{"compound": "bare (100) surface of TiN", "system": "ordered monolayer of the thiol C10H5F17S (R-SH → RS* + ½ H2, R = 1H,1H,2H,2H-perfluorodecyl)", "method": "optB88-vdW on rev-vdW-DF2 geometries", "remark": "this kind of calculation missed its lab check", "packing density with the lowest energy per molecule (out of 2.8, 3.2 and 3.74) [molecules/nm²]": 3.20}
{"compound": "bare W(110)", "system": "ordered monolayer of the thiol C11H22S (R-SH → RS* + ½ H2, R = undec-10-enyl)", "method": "rev-vdW-DF2", "remark": "this kind of calculation missed its lab check", "packing density with the lowest energy per molecule (out of 3.54, 4.04 and 4.72) [molecules/nm²]": 3.54}
{"compound": "bare Ru(0001)", "system": "ordered monolayer of the phosphonic acid C2H7O3P (R-PO(OH)2 → RPO3H* + ½ H2, R = ethyl)", "method": "r²SCAN+rVV10 on rev-vdW-DF2 geometries", "remark": "this kind of calculation missed its lab check", "packing density with the lowest energy per molecule (out of 3.17, 3.97 and 4.54) [molecules/nm²]": 4.54}
{"compound": "bare (111) surface of Cu2O", "system": "ordered monolayer of the carboxylic acid C19H38O2 (R-COOH → RCOO* + H*, R = octadecyl, H* on a surface anion)", "method": "r²SCAN+rVV10 on rev-vdW-DF2 geometries", "remark": "this kind of calculation missed its lab check; a non-stoichiometric surface may be more stable; at one density or more, not every molecule is bonded to the surface; at one density or more, protons moved, so the layer isn't quite the equation's product; at one density or more, includes a rearrangement of the surface", "packing density with the lowest energy per molecule (out of 3.23 and 4.84) [molecules/nm²]": 3.23}
{"compound": "bare Cu(111) substrate", "system": "ordered monolayer of C6H6O (R-OH → RO* + ½ H2, R = phenyl)", "method": "r²SCAN+rVV10 on rev-vdW-DF2 geometries", "remark": "this kind of calculation missed its lab check", "packing density with the lowest energy per molecule (out of 3.64, 4.55 and 5.21) [molecules/nm²]": 4.55}
{"compound": "clean monoclinic WO3(001)", "system": "ordered monolayer of the thiol C8H18S (R-SH → RS* + H*, R = octyl, H* on a surface anion)", "method": "BEEF-vdW on rev-vdW-DF2 geometries", "remark": "this kind of calculation missed its lab check; at one density or more, protons moved, so the layer isn't quite the equation's product", "packing density with the lowest energy per molecule (out of 1.84 and 3.69) [molecules/nm²]": 3.69}
{"compound": "clean α-Al2O3(0001) surface", "system": "ordered monolayer of the sulfonic acid C18H38O3S (R-SO3H → RSO3* + H*, R = octadecyl, H* on a surface anion)", "method": "optB88-vdW on rev-vdW-DF2 geometries", "remark": "this kind of calculation missed its lab check", "packing density with the lowest energy per molecule (out of 2.56, 3.41 and 5.11) [molecules/nm²]": 3.41}
{"compound": "bare Mo(110) substrate", "system": "ordered monolayer of the carboxylic acid C13H26O2 (R-COOH → RCOO* + ½ H2, R = dodecyl)", "method": "BEEF-vdW on rev-vdW-DF2 geometries", "remark": "this kind of calculation missed its lab check; at one density or more, a carboxylate has bent over, and binds through its carbon too", "packing density with the lowest energy per molecule (out of 3.58, 4.09 and 4.77) [molecules/nm²]": 3.58}
{"compound": "clean anatase TiO2(101) surface", "system": "ordered monolayer of the amine C6H7N (R-NH2 → RNH2*, R = phenyl)", "method": "optB88-vdW on rev-vdW-DF2 geometries", "remark": "this kind of calculation missed its lab check", "packing density with the lowest energy per molecule (out of 2.58, 3.45 and 5.17) [molecules/nm²]": 2.58}
{"compound": "bare Ta(110)", "system": "ordered monolayer of the phosphonic acid C18H39O3P (R-PO(OH)2 → RPO3H* + ½ H2, R = octadecyl)", "method": "optB88-vdW on rev-vdW-DF2 geometries", "remark": "this kind of calculation missed its lab check", "packing density with the lowest energy per molecule (out of 3.72, 4.35 and 5.21) [molecules/nm²]": 3.72}
{"compound": "(0001)-oriented alpha-quartz SiO2 substrate with 9.7 geminal surface hydroxyls per nm²", "system": "ordered monolayer of the silanetriol C10H7F17O3Si (O-H* + R-Si(OH)3 → O-Si(OH)2R* + H2O, R = 1H,1H,2H,2H-perfluorodecyl)", "method": "optB88-vdW on rev-vdW-DF2 geometries", "remark": "this kind of calculation missed its lab check; the silanes aren't cross-linked", "packing density with the lowest energy per molecule (out of 2.44 and 3.25) [molecules/nm²]": 2.44}
{"compound": "bare monoclinic HfO2(001)", "system": "ordered monolayer of the carboxylic acid C7H6O2 (R-COOH → RCOO* + H*, R = phenyl, H* on a surface anion)", "method": "BEEF-vdW on rev-vdW-DF2 geometries", "remark": "this kind of calculation missed its lab check; at one density or more, includes a rearrangement of the surface", "packing density with the lowest energy per molecule (out of 2.53 and 3.79) [molecules/nm²]": 2.53}
{"compound": "bare Au(111)", "system": "ordered monolayer of the thiol C12H10S (R-SH → RS* + ½ H2, R = biphenyl-4-yl)", "method": "BEEF-vdW on rev-vdW-DF2 geometries", "remark": "this kind of calculation missed its lab check; without the metal adatoms that real thiolates bind; without the herringbone reconstruction", "packing density with the lowest energy per molecule (out of 3.43, 3.92 and 4.58) [molecules/nm²]": 3.43}
{"compound": "clean monoclinic ZrO2(-111)", "system": "ordered monolayer of the amine C4H11N (R-NH2 → RNH2*, R = butyl)", "method": "rev-vdW-DF2", "remark": "this kind of calculation missed its lab check", "packing density with the lowest energy per molecule (out of 2.25 and 4.51) [molecules/nm²]": 2.25}
{"compound": "H/Si(100)-(2×1) (1 H on each dimer atom)", "system": "ordered monolayer of the alkyne C12H5F17 (Si-H* + R-C≡CH → Si-CH=CHR*, R = 1H,1H,2H,2H-perfluorodecyl)", "method": "BEEF-vdW on rev-vdW-DF2 geometries", "remark": "this kind of calculation missed its lab check", "packing density with the lowest energy per molecule (out of 2.26 and 3.38) [molecules/nm²]": 2.26}
{"compound": "bare GaN(10-10)", "system": "ordered monolayer of the thiol C18H38S (R-SH → RS* + H*, R = octadecyl, H* on a surface anion)", "method": "r²SCAN+rVV10 on rev-vdW-DF2 geometries", "remark": "this kind of calculation missed its lab check", "packing density with the lowest energy per molecule (out of 2.43, 3.04 and 4.06) [molecules/nm²]": 4.06}
{"compound": "bare Ir(111) substrate", "system": "ordered monolayer of the thiol C4H10S (R-SH → RS* + ½ H2, R = butyl)", "method": "BEEF-vdW on rev-vdW-DF2 geometries", "remark": "this kind of calculation missed its lab check", "packing density with the lowest energy per molecule (out of 3.93, 4.49 and 5.24) [molecules/nm²]": 3.93}
{"compound": "bare Rh(111) substrate", "system": "ordered monolayer of the thiol C12H26S (R-SH → RS* + ½ H2, R = dodecyl)", "method": "rev-vdW-DF2", "remark": "this kind of calculation missed its lab check", "packing density with the lowest energy per molecule (out of 4.02, 4.6 and 5.36) [molecules/nm²]": 4.02}
{"compound": "β-Si3N4(0001) surface with 6.0 OH/nm² and 6.0 NH/nm²", "system": "ordered monolayer of the silanetriol C4H12O3Si (O-H* + R-Si(OH)3 → O-Si(OH)2R* + H2O, R = butyl)", "method": "optB88-vdW on rev-vdW-DF2 geometries", "remark": "this kind of calculation missed its lab check; the silanes aren't cross-linked", "packing density with the lowest energy per molecule (out of 2 and 4) [molecules/nm²]": 2.00}